First-principles data

At the r2SCAN+rVV10 level, glassy Sb–Te–S (15 at.% Sb, 55 at.% Te and 30 at.% S) (remark: a learned potential made the glass) shows a density of 5.049 g/cm³, a Young's modulus of 19.8 GPa, a mean coordination of 2.31, a mean bond length of 2.652 Å and a formation energy of 0.0183 eV/atom. At the r2SCAN with HSE06's shift level, glassy In–As–Se (8 at.% In, 49 at.% As and 43 at.% Se) (remark: a learned potential made the glass) shows a refractive index at 1550 nm of 3.139. At the r2SCAN with HSE06's shift level, glassy Nb-Ta-O (cation ratio Nb:Ta = 83:17) (remark: a learned potential made the glass) shows a theoretical Tauc gap of 4.15 eV. At the r2SCAN with HSE06's shift level, glassy Zn/Ga-doped In2O3 (16 cation % Zn and 7 cation % Ga) (remark: a learned potential made the glass) shows a refractive index at 633 nm of 2.140. At the r2SCAN level, glassy SiSrON (25 at.% Si, 15.3 at.% Sr, 48.3 at.% O and 11.3 at.% N) (remark: a learned potential made the glass) shows a static dielectric constant of 8.57. At the r2SCAN+rVV10 level, glassy aluminum titanium hafnium yttrium oxide (Ti/(Al+Ti+Hf+Y) = 0.3, Hf/(Al+Ti+Hf+Y) = 0.24, Y/(Al+Ti+Hf+Y) = 0.13) (remark: a learned potential made the glass) shows a density of 5.412 g/cm³, a Young's modulus of 143 GPa, a mean coordination of the cations of 5.63, a mean bond length of 2.011 Å and a formation energy of -3.46 eV/atom. According to r2SCAN with HSE06's shift, glassy hafnium scandium oxide (Sc/(Hf+Sc) = 0.46) (remark: a learned potential made the glass) has a theoretical Tauc gap of 5.46 eV and a refractive index at 633 nm of 2.081. According to r2SCAN with HSE06's shift, amorphous Hf68Al17Si8Y7 oxide (remark: a learned potential made the glass) has a theoretical Tauc gap of 5.77 eV and a refractive index at 633 nm of 1.960. At the r2SCAN+rVV10 level, glassy titanium lanthanum oxide (La/(Ti+La) = 0.47) (remark: a learned potential made the glass) shows a density of 5.201 g/cm³, a Young's modulus of 89.3 GPa, a mean coordination of the cations of 6.40, a mean bond length of 2.254 Å and a formation energy of -3.59 eV/atom. According to r2SCAN+rVV10, amorphous Sn38In26Zn22Si14 oxide (remark: a learned potential made the glass) has a density of 5.930 g/cm³, a Young's modulus of 111 GPa, a mean coordination of the cations of 5.25, a mean bond length of 2.030 Å and a formation energy of -1.92 eV/atom. According to r2SCAN, glassy AlLaON (30.6 at.% Al, 11.3 at.% La, 48.2 at.% O and 9.9 at.% N) (remark: a learned potential made the glass) has a static dielectric constant of 13.8. At the r2SCAN level, glassy indium aluminum germanium oxide (Al/(In+Al+Ge) = 0.05, Ge/(In+Al+Ge) = 0.05) (remark: a learned potential made the glass) shows a static dielectric constant of 15.7. At the r2SCAN with HSE06's shift level, glassy silicon calcium aluminum oxide (Ca/(Si+Ca+Al) = 0.34, Al/(Si+Ca+Al) = 0.28) (remark: a learned potential made the glass) shows a theoretical Tauc gap of 6.09 eV and a refractive index at 633 nm of 1.652. At the r2SCAN with HSE06's shift level, glassy Ge–As–Se (14 at.% Ge, 22 at.% As and 64 at.% Se) (remark: a learned potential made the glass) shows a refractive index at 1550 nm of 2.636. According to r2SCAN with HSE06's shift, glassy Si–Te (38 at.% Si and 62 at.% Te) (remark: a learned potential made the glass) has a refractive index at 1550 nm of 2.898. At the r2SCAN level, glassy hafnium scandium oxide (Sc/(Hf+Sc) = 0.34) (remark: a learned potential made the glass) shows a static dielectric constant of 18.7. At the r2SCAN with HSE06's shift level, glassy As–Sb–Te (20 at.% As, 34 at.% Sb and 46 at.% Te) (remark: a learned potential made the glass) shows a refractive index at 1550 nm of 5.026. According to r2SCAN, glassy tin indium silicon gallium oxide (In/(Sn+In+Si+Ga) = 0.27, Si/(Sn+In+Si+Ga) = 0.25, Ga/(Sn+In+Si+Ga) = 0.06) (remark: a learned potential made the glass) has a static dielectric constant of 11.9. According to r2SCAN with HSE06's shift, glassy hafnium aluminum niobium oxide (Al/(Hf+Al+Nb) = 0.16, Nb/(Hf+Al+Nb) = 0.09) (remark: a learned potential made the glass) has a theoretical Tauc gap of 4.56 eV and a refractive index at 633 nm of 2.040. At the r2SCAN level, glassy HfAlON (24.3 at.% Hf, 13.7 at.% Al, 47.7 at.% O and 14.3 at.% N) (remark: a learned potential made the glass) shows a static dielectric constant of 16.7. At the r2SCAN level, glassy titanium zirconium oxide (Ti0.55Zr0.45O2) (remark: a learned potential made the glass) shows a static dielectric constant of 25.4. According to r2SCAN+rVV10, amorphous Ge32As28Se22S18 (remark: a learned potential made the glass) has a density of 4.269 g/cm³, a Young's modulus of 27.9 GPa, a mean coordination of 2.91, a mean bond length of 2.400 Å and a formation energy of -0.0874 eV/atom. According to r2SCAN with HSE06's shift, glassy lanthanum silicon zirconium oxide (Si/(La+Si+Zr) = 0.19, Zr/(La+Si+Zr) = 0.15) (remark: a learned potential made the glass) has a theoretical Tauc gap of 5.34 eV and a refractive index at 633 nm of 1.986. At the r2SCAN+rVV10 level, glassy C:H (10 at.% H, 2.326 g/cm3) (remark: a learned potential made the glass) shows a Young's modulus of 296 GPa, a mean coordination of 3.19, a mean bond length of 1.448 Å, a formation energy of 0.529 eV/atom and a pressure of 2.3 GPa.